Relaxed structures from a DFT study of Mg on Al's site next to Mg on Al's site in Al2O3 (R-3c)

They can include metastable forms and reference structures, such as a clean host or a free molecule. Learned potentials proposed many of the starting structures, and made any amorphous part.

A periodic cell (Al74Mg2O114, charge +1, net moment 3 μB), relaxed in HSE06:
190
Lattice="4.7529 10.9763 -4.3267 7.1293 -9.6043 -4.3267 -11.8822 -1.372 -4.3267" pbc="T T T"
O -0.732 -1.484 -11.909
O 1.64 0.113 -11.896
O -0.926 1.376 -11.898
Al -0.01 0.005 -11.056
Al -0.005 -2.736 -10.582
Al -2.379 1.379 -10.579
Al 2.376 1.385 -10.564
O 3.137 -2.793 -9.804
O -1.643 -5.373 -9.74
O -3.83 -4.119 -9.728
O 0.94 -4.1 -9.741
O -1.644 -2.856 -9.745
O -4.029 -1.263 -9.736
O 0.728 -1.257 -9.74
O 5.488 -1.291 -9.692
O -1.458 0.003 -9.743
O 3.27 0.047 -9.654
O -4.032 1.26 -9.743
O 0.723 1.263 -9.733
O -1.647 2.857 -9.728
O 3.093 2.874 -9.716
O -3.829 4.122 -9.725
O 0.914 4.119 -9.729
O -1.645 5.37 -9.737
O 5.454 1.351 -9.54
Al -4.746 -5.491 -8.899
Al 0.005 -5.484 -8.902
Al -2.37 -1.372 -8.908
Al 2.362 -1.359 -8.88
Al 7.137 -1.392 -8.887
Al -4.753 2.744 -8.897
Al -0.002 2.738 -8.891
Al -2.419 6.786 -8.911
Al 4.691 2.86 -8.823
Al -4.881 8.243 -8.485
Al -4.758 -8.225 -8.409
Al -2.364 -4.123 -8.425
Al 2.373 -4.132 -8.402
Al -4.752 0.002 -8.411
Al -0.002 0.004 -8.413
Al 4.706 -0.014 -8.352
Al 9.494 -0.01 -8.428
Al -2.369 4.092 -8.414
Al 2.341 4.121 -8.411
O -3.218 8.058 -7.68
O -0.962 -9.523 -7.562
O -3.128 -8.327 -7.56
O -5.483 -6.734 -7.57
O -0.732 -6.73 -7.578
O -3.299 -5.482 -7.573
O 1.457 -5.492 -7.579
O -0.719 -4.222 -7.584
O 4.028 -4.216 -7.586
O -3.081 -2.636 -7.597
O 1.659 -2.637 -7.588
O 6.406 -2.643 -7.556
O -5.677 -1.38 -7.562
O -0.916 -1.373 -7.581
O 8.582 -1.38 -7.558
O -3.101 -0.112 -7.584
O 1.634 -0.117 -7.55
O 6.389 -0.102 -7.577
O -5.481 1.483 -7.572
O -0.73 1.485 -7.574
O 8.769 1.483 -7.584
O -3.299 2.747 -7.574
O 1.446 2.743 -7.563
O 6.209 2.728 -7.602
O -5.477 4.009 -7.577
O -0.731 4.003 -7.566
O -7.855 5.595 -7.574
O -3.099 5.611 -7.56
O 1.644 5.599 -7.575
O -0.937 6.841 -7.555
O -5.686 6.858 -7.59
O -5.488 -4.206 -7.546
O 3.819 -1.383 -7.548
O 4.004 1.5 -7.512
O 4 4.02 -7.549
O 8.785 4.019 -7.544
Al -4.701 -2.726 -6.782
Al -7.131 -6.856 -6.729
Al -2.375 -6.852 -6.736
Al 2.377 -6.869 -6.738
Al 0.006 -2.744 -6.741
Al 4.755 -2.75 -6.718
Al 9.509 -2.745 -6.731
Al -7.129 1.383 -6.727
Al -2.374 1.37 -6.738
Al 2.355 1.37 -6.711
Al 7.138 1.361 -6.723
Al -4.759 5.498 -6.736
Al 0.021 5.46 -6.716
Al 4.752 5.492 -6.724
Mg -2.419 9.58 -6.72
Al -4.751 -5.5 -6.265
Al 0.003 -5.482 -6.262
Al -7.141 -1.354 -6.256
Al -2.357 -1.369 -6.264
Al -4.752 2.756 -6.256
Al 7.12 6.843 -6.265
Mg 2.454 -9.531 -6.186
Al 4.753 -5.489 -6.238
Al 2.375 -1.37 -6.238
Al 7.134 -1.382 -6.245
Al -9.505 2.745 -6.248
Al -0.003 2.735 -6.243
Al 4.725 2.723 -6.206
Al -2.286 6.801 -6.161
Al 2.375 6.85 -6.246
O -4.02 -1.51 -5.461
O 3.162 -7.979 -5.374
O 0.912 -6.842 -5.403
O 5.689 -6.848 -5.399
O -1.648 -5.601 -5.414
O 7.864 -5.597 -5.403
O 3.102 -5.546 -5.421
O -8.805 -4.02 -5.439
O -4.021 -4.02 -5.426
O 0.725 -3.999 -5.421
O 5.483 -3.999 -5.4
O -1.453 -2.747 -5.42
O 3.301 -2.733 -5.399
O -8.778 -1.49 -5.376
O 0.728 -1.488 -5.411
O 5.485 -1.481 -5.402
O -6.393 0.098 -5.4
O -1.636 0.113 -5.43
O 3.1 0.107 -5.388
O -8.58 1.379 -5.417
O -3.82 1.385 -5.432
O 0.918 1.367 -5.399
O 5.676 1.368 -5.397
O -6.401 2.643 -5.424
O -1.646 2.627 -5.407
O 3.092 2.63 -5.381
O -4.018 4.25 -5.411
O 0.735 4.212 -5.402
O 5.484 4.212 -5.418
O -1.432 5.443 -5.382
O 3.298 5.483 -5.406
O 0.728 6.72 -5.404
O 5.477 6.736 -5.414
O 3.115 8.324 -5.422
O 0.952 9.509 -5.417
O -6.264 -2.725 -5.31
Al 4.765 -8.217 -4.561
Al -2.342 -4.127 -4.574
Al 2.371 -4.1 -4.577
Al -4.713 0.023 -4.601
Al -0.002 -0.008 -4.571
Al 4.751 -0.005 -4.565
Al 2.375 4.115 -4.556
Al 4.725 8.207 -4.576
Al -9.506 0.032 -4.543
Al -2.376 4.092 -4.547
Al 2.412 -6.829 -4.109
Al -4.693 -2.861 -4.143
Al -0.005 -2.744 -4.097
Al 4.753 -2.747 -4.082
Al -7.127 1.388 -4.082
Al -2.364 1.363 -4.098
Al 2.371 1.373 -4.071
Al 0.009 5.473 -4.066
Al 4.752 5.482 -4.085
O -5.472 -1.367 -3.426
O -0.918 -4.123 -3.254
O -3.097 -2.881 -3.263
O 1.64 -2.864 -3.261
O -0.73 -1.265 -3.254
O -3.274 -0.048 -3.328
O -5.488 1.27 -3.287
O -3.1 2.854 -3.253
O 1.648 -5.382 -3.245
O 3.831 -4.114 -3.241
O 4.033 -1.262 -3.226
O 1.459 -0.006 -3.236
O -0.726 1.257 -3.243
O 4.025 1.257 -3.23
O 1.647 2.855 -3.234
O -0.921 4.111 -3.23
O 3.834 4.116 -3.248
O 1.654 5.373 -3.239
Al -2.388 -1.385 -2.415
Al 2.37 -1.394 -2.435
Al 0.003 2.742 -2.393
Al -0.018 0.005 -1.931
O 0.892 -1.383 -1.103
O -1.667 -0.11 -1.094
O 0.729 1.479 -1.076

A periodic cell (Al74Mg2O114, net moment 2 μB), relaxed in HSE06:
190
Lattice="4.7529 10.9763 -4.3267 7.1293 -9.6043 -4.3267 -11.8822 -1.372 -4.3267" pbc="T T T"
O -0.731 -1.483 -11.906
O 1.661 0.108 -11.888
O -0.92 1.373 -11.901
Al 0.003 0 -11.061
Al 0 -2.746 -10.584
Al -2.376 1.378 -10.582
Al 2.384 1.38 -10.567
O -1.647 -5.375 -9.738
O -3.831 -4.118 -9.731
O 0.92 -4.117 -9.74
O -1.645 -2.857 -9.744
O 3.097 -2.857 -9.726
O -4.029 -1.262 -9.743
O 0.725 -1.261 -9.737
O 5.483 -1.28 -9.688
O -1.457 0.002 -9.744
O 3.265 0.039 -9.655
O -4.033 1.259 -9.748
O 0.724 1.262 -9.734
O -1.646 2.856 -9.73
O 3.093 2.875 -9.716
O -3.833 4.113 -9.737
O 0.915 4.12 -9.729
O -1.648 5.379 -9.735
O 5.447 1.354 -9.556
Al -4.75 -5.488 -8.897
Al 0.004 -5.485 -8.9
Al -2.373 -1.373 -8.909
Al 2.36 -1.374 -8.88
Al 7.125 -1.389 -8.897
Al -4.753 2.744 -8.899
Al -0.003 2.739 -8.891
Al -2.412 6.829 -8.873
Al 4.692 2.86 -8.822
Al -4.752 -8.225 -8.411
Al -2.369 -4.12 -8.422
Al 2.378 -4.115 -8.414
Al -4.751 0.002 -8.417
Al -0.001 0.002 -8.416
Al 4.703 -0.024 -8.379
Al 9.498 -0.013 -8.428
Al -2.373 4.098 -8.41
Al 2.339 4.126 -8.408
Al -4.766 8.216 -8.416
O -0.955 -9.513 -7.56
O -3.125 -8.329 -7.561
O -5.482 -6.738 -7.569
O -0.73 -6.729 -7.578
O -3.298 -5.485 -7.574
O 1.456 -5.485 -7.577
O -5.481 -4.214 -7.562
O -0.726 -4.221 -7.577
O 4.028 -4.225 -7.573
O -3.091 -2.635 -7.596
O 1.646 -2.635 -7.569
O 6.405 -2.637 -7.555
O -5.675 -1.371 -7.576
O -0.918 -1.373 -7.58
O 8.581 -1.377 -7.56
O -3.099 -0.111 -7.59
O 6.387 -0.094 -7.585
O -5.484 1.478 -7.574
O -0.727 1.484 -7.576
O 8.77 1.484 -7.587
O -3.3 2.732 -7.583
O 1.449 2.744 -7.564
O 6.207 2.735 -7.603
O -5.483 3.999 -7.578
O -0.725 3.998 -7.569
O -3.102 5.547 -7.563
O -7.862 5.595 -7.575
O 1.644 5.601 -7.569
O -5.689 6.845 -7.577
O -0.912 6.84 -7.576
O -3.16 7.982 -7.605
O 3.815 -1.382 -7.545
O 1.631 -0.116 -7.549
O 4.005 1.499 -7.519
O 4 4.024 -7.549
O 8.79 4.019 -7.547
Al -4.727 -2.726 -6.769
Mg -2.445 9.533 -6.785
Al -7.129 -6.852 -6.722
Al -2.375 -6.854 -6.736
Al 2.38 -6.863 -6.741
Al 0.003 -2.743 -6.733
Al 4.753 -2.749 -6.721
Al 9.506 -2.745 -6.732
Al -7.133 1.38 -6.729
Al -2.372 1.37 -6.742
Al 2.358 1.369 -6.713
Al 7.135 1.366 -6.73
Al -4.751 5.484 -6.732
Al -0.005 5.479 -6.718
Al 4.756 5.495 -6.721
Al -4.756 -5.496 -6.26
Al 0.005 -5.479 -6.262
Al -2.358 -1.37 -6.267
Al 7.133 -1.38 -6.251
Al -4.753 2.749 -6.259
Al 7.129 6.851 -6.258
Mg 2.445 -9.533 -6.195
Al 4.751 -5.485 -6.248
Al -7.135 -1.366 -6.25
Al 2.372 -1.37 -6.238
Al -9.506 2.745 -6.248
Al -0.003 2.743 -6.247
Al 4.727 2.726 -6.212
Al -2.38 6.863 -6.239
Al 2.375 6.854 -6.245
O -4.005 -1.5 -5.461
O 3.16 -7.982 -5.375
O 0.912 -6.841 -5.404
O 5.689 -6.846 -5.403
O -1.644 -5.601 -5.411
O 7.862 -5.595 -5.405
O 3.102 -5.547 -5.418
O -8.79 -4.02 -5.433
O -4 -4.024 -5.432
O 0.725 -3.998 -5.412
O 5.483 -3.999 -5.402
O -6.207 -2.736 -5.378
O -1.449 -2.744 -5.416
O 3.3 -2.732 -5.397
O -8.77 -1.484 -5.393
O 0.727 -1.484 -5.404
O 5.484 -1.479 -5.406
O -6.387 0.094 -5.395
O -1.631 0.116 -5.431
O 3.099 0.111 -5.39
O -8.581 1.377 -5.42
O -3.816 1.382 -5.436
O 0.918 1.373 -5.4
O 5.675 1.371 -5.404
O -6.405 2.637 -5.426
O -1.646 2.634 -5.411
O 3.091 2.635 -5.384
O -4.028 4.224 -5.407
O 0.725 4.221 -5.404
O 5.481 4.214 -5.418
O -1.456 5.484 -5.403
O 3.298 5.485 -5.406
O 0.73 6.729 -5.403
O 5.482 6.738 -5.411
O 3.125 8.329 -5.419
O 0.955 9.513 -5.42
Al 4.766 -8.216 -4.564
Al -2.339 -4.126 -4.572
Al 2.373 -4.098 -4.57
Al -9.498 0.013 -4.552
Al -4.703 0.024 -4.601
Al 0.001 -0.003 -4.564
Al 4.751 -0.002 -4.563
Al -2.378 4.115 -4.566
Al 2.369 4.12 -4.558
Al 4.752 8.225 -4.569
Al -4.692 -2.86 -4.158
Al 2.412 -6.829 -4.108
Al 0.003 -2.74 -4.089
Al 4.753 -2.744 -4.081
Al -7.125 1.389 -4.083
Al -2.361 1.374 -4.1
Al 2.373 1.373 -4.072
Al -0.004 5.485 -4.08
Al 4.75 5.487 -4.084
O -5.447 -1.354 -3.424
O -0.915 -4.12 -3.251
O -3.093 -2.875 -3.265
O 1.645 -2.856 -3.25
O -3.265 -0.04 -3.325
O -5.483 1.28 -3.292
O -3.097 2.856 -3.254
O 1.648 -5.379 -3.245
O 3.833 -4.113 -3.243
O -0.725 -1.263 -3.246
O 4.033 -1.259 -3.232
O 1.457 -0.002 -3.236
O -0.725 1.261 -3.243
O 4.028 1.261 -3.237
O 1.645 2.856 -3.236
O -0.92 4.117 -3.24
O 3.83 4.118 -3.249
O 1.647 5.375 -3.242
Al -2.384 -1.381 -2.413
Al 2.376 -1.378 -2.398
Al 0 2.746 -2.396
Al -0.003 0 -1.919
O 0.92 -1.374 -1.08
O -1.661 -0.108 -1.092
O 0.731 1.483 -1.074

A periodic cell (Al74Mg2O114, charge -1, net moment 1 μB), relaxed in HSE06:
190
Lattice="4.7529 10.9763 -4.3267 7.1293 -9.6043 -4.3267 -11.8822 -1.372 -4.3267" pbc="T T T"
O -0.726 -1.486 -11.898
O 1.658 0.107 -11.892
O -0.921 1.372 -11.899
Al 0.005 0.002 -11.061
Al 0.001 -2.746 -10.582
Al -2.377 1.372 -10.585
Al 2.398 1.372 -10.574
O -1.65 -5.374 -9.735
O -3.831 -4.121 -9.727
O 0.92 -4.115 -9.737
O -1.644 -2.857 -9.737
O 3.097 -2.857 -9.728
O -4.028 -1.264 -9.74
O 0.728 -1.261 -9.737
O 5.485 -1.283 -9.678
O -1.455 -0.001 -9.741
O 3.281 0.036 -9.671
O -4.032 1.257 -9.747
O 0.73 1.261 -9.735
O -1.647 2.85 -9.731
O 3.091 2.877 -9.717
O -3.834 4.107 -9.738
O 0.911 4.122 -9.728
O -1.652 5.369 -9.736
O 5.453 1.358 -9.543
Al -4.755 -5.488 -8.89
Al 0.001 -5.484 -8.896
Al -2.376 -1.375 -8.9
Al 2.369 -1.369 -8.888
Al 7.133 -1.38 -8.9
Al -4.753 2.74 -8.893
Al -0.003 2.738 -8.894
Al -2.396 6.844 -8.891
Al 4.688 2.858 -8.822
Al -4.757 -8.229 -8.412
Al -2.377 -4.117 -8.414
Al 2.375 -4.115 -8.413
Al -4.754 -0.004 -8.411
Al -0.002 0.002 -8.416
Al 4.711 -0.029 -8.399
Al 9.503 -0.018 -8.424
Al -2.376 4.101 -8.41
Al 2.338 4.134 -8.41
Al -4.761 8.215 -8.418
O -0.967 -9.506 -7.569
O -3.133 -8.327 -7.561
O -5.483 -6.744 -7.57
O -0.736 -6.726 -7.577
O -3.3 -5.486 -7.569
O 1.454 -5.48 -7.571
O -5.479 -4.228 -7.574
O -0.73 -4.219 -7.574
O 4.026 -4.221 -7.574
O -3.101 -2.636 -7.587
O 1.644 -2.633 -7.57
O 6.407 -2.639 -7.551
O -5.677 -1.375 -7.58
O -0.92 -1.374 -7.581
O -3.1 -0.112 -7.592
O 1.632 -0.115 -7.554
O 6.39 -0.098 -7.578
O -5.484 1.48 -7.579
O -0.729 1.486 -7.578
O 8.776 1.484 -7.575
O -3.299 2.73 -7.58
O 1.449 2.746 -7.566
O 6.202 2.735 -7.594
O -5.482 3.997 -7.577
O -0.726 4.001 -7.569
O 8.787 4.015 -7.553
O -3.103 5.546 -7.565
O -7.859 5.591 -7.568
O 1.641 5.602 -7.565
O -5.687 6.843 -7.577
O -0.921 6.855 -7.57
O -3.163 7.982 -7.611
O 3.815 -1.381 -7.548
O 8.587 -1.384 -7.546
O 4.003 1.497 -7.522
O 3.997 4.023 -7.548
Mg -2.37 9.542 -6.864
Al -7.128 -6.857 -6.723
Al -2.38 -6.856 -6.734
Al 2.377 -6.879 -6.74
Al -4.748 -2.739 -6.731
Al -0.001 -2.74 -6.73
Al 4.754 -2.748 -6.723
Al 9.508 -2.748 -6.725
Al -7.131 1.368 -6.725
Al -2.378 1.365 -6.734
Al 2.359 1.37 -6.717
Al 7.135 1.363 -6.729
Al -4.746 5.481 -6.733
Al -0.009 5.492 -6.724
Al 4.755 5.495 -6.72
Mg 2.428 -9.612 -6.254
Al -0.001 -5.478 -6.258
Al 4.747 -5.488 -6.251
Al -2.372 -1.369 -6.259
Al 7.134 -1.382 -6.251
Al 7.13 6.848 -6.258
Al -4.758 -5.484 -6.249
Al -7.122 -1.373 -6.237
Al 2.373 -1.372 -6.242
Al -9.507 2.746 -6.25
Al -4.754 2.734 -6.247
Al -0.004 2.746 -6.25
Al 4.729 2.723 -6.214
Al -2.379 6.876 -6.247
Al 2.378 6.866 -6.248
O -4.01 -1.492 -5.457
O 3.139 -8.015 -5.381
O 5.684 -6.851 -5.406
O 0.903 -6.836 -5.396
O -1.655 -5.593 -5.407
O 3.1 -5.558 -5.416
O 7.857 -5.594 -5.407
O -8.791 -4.023 -5.438
O -4.021 -4.01 -5.412
O 0.724 -3.998 -5.411
O 5.478 -4.004 -5.405
O -6.214 -2.766 -5.429
O -1.452 -2.741 -5.413
O 3.297 -2.738 -5.402
O -8.771 -1.485 -5.397
O 0.728 -1.484 -5.406
O 5.482 -1.482 -5.408
O -6.404 0.118 -5.421
O -1.622 0.117 -5.443
O 3.098 0.11 -5.397
O -8.592 1.384 -5.423
O -3.823 1.368 -5.426
O 0.919 1.374 -5.405
O 5.673 1.368 -5.403
O -6.413 2.648 -5.43
O -1.647 2.637 -5.412
O 3.091 2.636 -5.388
O -4.03 4.222 -5.406
O 0.725 4.223 -5.404
O 5.48 4.213 -5.417
O -1.458 5.487 -5.405
O 3.298 5.487 -5.405
O 0.733 6.731 -5.4
O 5.486 6.734 -5.409
O 3.143 8.323 -5.414
O 0.997 9.516 -5.375
Al 4.753 -8.228 -4.575
Al -2.375 -4.108 -4.566
Al 2.371 -4.105 -4.57
Al -9.496 0.016 -4.553
Al -0.001 -0.002 -4.565
Al 4.749 -0.005 -4.557
Al -2.379 4.118 -4.567
Al 2.37 4.121 -4.559
Al 4.759 8.223 -4.568
Al -4.734 -0.015 -4.537
Al 2.406 -6.843 -4.112
Al -4.746 -2.746 -4.097
Al -0.003 -2.743 -4.087
Al 4.752 -2.746 -4.082
Al -7.123 1.388 -4.09
Al -2.362 1.375 -4.098
Al 2.373 1.373 -4.075
Al -0.003 5.489 -4.083
Al 4.751 5.484 -4.081
O -0.914 -4.124 -3.25
O -3.084 -2.872 -3.255
O 1.644 -2.86 -3.252
O -5.398 -1.275 -3.342
O -3.208 -0.002 -3.315
O -5.492 1.312 -3.297
O -0.711 1.267 -3.251
O -3.095 2.866 -3.252
O 3.83 4.115 -3.25
O 1.648 -5.383 -3.245
O 3.832 -4.118 -3.245
O -0.716 -1.262 -3.245
O 4.024 -1.261 -3.247
O 1.461 -0.003 -3.239
O 4.023 1.259 -3.245
O 1.645 2.858 -3.24
O -0.919 4.119 -3.242
O 1.648 5.374 -3.241
Al -2.386 -1.366 -2.413
Al 2.38 -1.38 -2.401
Al 0 2.747 -2.399
Al 0.002 0 -1.921
O 0.925 -1.375 -1.08
O -1.64 -0.107 -1.081
O 0.733 1.485 -1.076

A periodic cell (Al74Mg2O114, charge +1, net moment 3 μB), relaxed in DD-r2SCAN (32.2% exact exchange):
190
Lattice="4.7188 10.8976 -4.2966 7.0782 -9.5354 -4.2966 -11.797 -1.3622 -4.2966" pbc="T T T"
O -0.734 -1.471 -11.828
O 1.624 0.112 -11.813
O -0.92 1.366 -11.814
Al -0.014 0.005 -10.977
Al -0.01 -2.717 -10.51
Al -2.366 1.37 -10.502
Al 2.357 1.372 -10.485
O -1.631 -5.334 -9.671
O -3.805 -4.089 -9.664
O 0.928 -4.072 -9.675
O -1.638 -2.834 -9.678
O 3.11 -2.779 -9.729
O -4.006 -1.251 -9.676
O 0.714 -1.25 -9.672
O -1.453 0.003 -9.673
O -4.004 1.255 -9.669
O 0.716 1.253 -9.663
O -1.636 2.836 -9.658
O -3.804 4.098 -9.654
O 0.911 4.084 -9.663
O -1.629 5.325 -9.672
O 5.435 -1.294 -9.626
O 3.234 0.035 -9.58
O 3.085 2.847 -9.644
O 5.415 1.343 -9.522
Al -2.393 6.737 -8.873
Al -4.714 -5.451 -8.837
Al 0.004 -5.445 -8.839
Al -2.361 -1.362 -8.845
Al 2.331 -1.358 -8.819
Al 7.078 -1.378 -8.829
Al -4.719 2.728 -8.832
Al -0.004 2.718 -8.827
Al 4.671 2.851 -8.737
Al -2.351 -4.091 -8.365
Al -4.721 0.004 -8.355
Al -0.007 0.004 -8.353
Al 9.418 -0.003 -8.374
Al -2.354 4.068 -8.354
Al 2.326 4.091 -8.353
Al -4.867 8.188 -8.442
Al -4.72 -8.169 -8.35
Al 2.358 -4.097 -8.349
Al 4.643 -0.03 -8.288
O 6.327 -0.077 -7.553
O -3.203 8.029 -7.65
O -0.942 -9.464 -7.498
O -3.099 -8.271 -7.505
O -5.442 -6.692 -7.518
O -0.723 -6.685 -7.523
O -3.273 -5.447 -7.521
O 1.447 -5.448 -7.526
O -5.447 -4.186 -7.507
O -0.718 -4.192 -7.53
O 3.999 -4.188 -7.531
O -3.071 -2.617 -7.541
O 1.639 -2.62 -7.534
O 6.356 -2.618 -7.506
O -5.637 -1.368 -7.513
O -0.914 -1.364 -7.529
O 3.783 -1.383 -7.49
O 8.512 -1.363 -7.511
O -3.084 -0.11 -7.53
O 1.619 -0.116 -7.496
O -5.443 1.472 -7.514
O -0.725 1.476 -7.521
O 3.98 1.489 -7.471
O 8.699 1.476 -7.532
O -3.274 2.732 -7.52
O 1.438 2.724 -7.511
O 6.153 2.733 -7.528
O -5.439 3.985 -7.521
O -0.726 3.977 -7.513
O 3.965 4 -7.488
O 8.721 3.993 -7.487
O -7.804 5.558 -7.521
O -3.078 5.588 -7.511
O 1.63 5.56 -7.523
O -5.645 6.816 -7.538
O -0.937 6.795 -7.5
Al -7.078 -6.807 -6.68
Al -2.353 -6.806 -6.687
Al 2.361 -6.808 -6.682
Al -4.69 -2.714 -6.729
Al 0.001 -2.724 -6.693
Al 4.719 -2.734 -6.667
Al 9.435 -2.723 -6.683
Al -7.078 1.371 -6.677
Al -2.357 1.363 -6.692
Al 2.342 1.362 -6.663
Al 7.075 1.369 -6.682
Al 0.022 5.421 -6.669
Al -4.727 5.463 -6.688
Al 4.714 5.46 -6.671
Mg -2.413 9.503 -6.644
Mg 2.458 -9.443 -6.167
Al -4.713 -5.467 -6.227
Al 0.002 -5.441 -6.219
Al 4.72 -5.45 -6.193
Al -7.084 -1.358 -6.207
Al -2.348 -1.36 -6.221
Al 2.354 -1.361 -6.194
Al 7.081 -1.37 -6.204
Al -9.433 2.725 -6.202
Al -4.718 2.741 -6.214
Al -0.001 2.717 -6.199
Al 4.704 2.715 -6.161
Al 2.352 6.804 -6.205
Al 7.066 6.796 -6.222
Al -2.271 6.73 -6.108
O 0.904 -6.789 -5.362
O 5.648 -6.799 -5.359
O -1.636 -5.562 -5.375
O 7.811 -5.558 -5.364
O 3.079 -5.505 -5.38
O -8.745 -3.989 -5.404
O -3.989 -4 -5.391
O 0.717 -3.97 -5.381
O 5.443 -3.971 -5.364
O -1.448 -2.727 -5.382
O 3.274 -2.715 -5.36
O -3.999 -1.495 -5.411
O 0.72 -1.477 -5.374
O 5.444 -1.467 -5.371
O -1.623 0.113 -5.395
O 3.079 0.108 -5.354
O -8.514 1.364 -5.374
O -3.787 1.384 -5.398
O 0.913 1.36 -5.362
O 5.632 1.361 -5.358
O -6.354 2.62 -5.385
O -1.63 2.611 -5.367
O -3.987 4.219 -5.375
O 0.733 4.183 -5.365
O 5.44 4.194 -5.366
O 3.269 5.449 -5.365
O 0.717 6.676 -5.368
O 5.434 6.695 -5.374
O 3.081 8.269 -5.386
O 0.928 9.448 -5.393
O 3.135 -7.919 -5.328
O -6.206 -2.726 -5.3
O -8.715 -1.483 -5.337
O -6.338 0.079 -5.338
O 3.076 2.612 -5.344
O -1.419 5.395 -5.341
Al -4.659 0.04 -4.572
Al 4.729 -8.154 -4.524
Al -2.329 -4.097 -4.543
Al 2.351 -4.071 -4.543
Al -9.434 0.028 -4.51
Al 0 -0.006 -4.541
Al 4.716 -0.003 -4.53
Al -2.36 4.06 -4.51
Al 2.36 4.086 -4.523
Al 4.681 8.15 -4.544
Al 2.388 -6.782 -4.063
Al -4.674 -2.848 -4.133
Al -0.008 -2.723 -4.07
Al 4.718 -2.729 -4.056
Al -2.337 1.36 -4.069
Al 4.717 5.445 -4.054
Al -7.071 1.375 -4.049
Al 2.357 1.364 -4.043
Al 0.009 5.434 -4.036
O -5.429 -1.357 -3.355
O -3.241 -0.038 -3.312
O -5.441 1.272 -3.264
O 1.631 -5.337 -3.218
O -0.918 -4.088 -3.229
O 3.804 -4.084 -3.217
O -3.09 -2.856 -3.245
O 1.625 -2.839 -3.239
O -0.728 -1.254 -3.233
O 4.002 -1.253 -3.211
O 1.448 -0.004 -3.217
O 3.998 1.248 -3.202
O -0.716 1.252 -3.221
O -3.076 2.834 -3.227
O 1.638 2.835 -3.21
O -0.911 4.082 -3.204
O 3.807 4.088 -3.221
O 1.64 5.337 -3.215
Al -2.373 -1.373 -2.405
Al 2.354 -1.38 -2.424
Al 0.006 2.725 -2.373
Al -0.022 0.009 -1.921
O 0.874 -1.373 -1.101
O -1.662 -0.106 -1.088
O 0.726 1.467 -1.067
